Computed values

V_O with added N near the a-HfO2/a-InGa3Zn2O8 interface, 5.8 Å into the a-HfO2 from interface 1
functional: HISS
remark: one site in one model; shallow levels aren't counted; the defect moves or rebonds away from this site; includes a wider rearrangement of the stack; a more oxidized form may be more stable
stable charge with the Fermi level at the VBM of amorphous InGa3Zn2O8: 5 e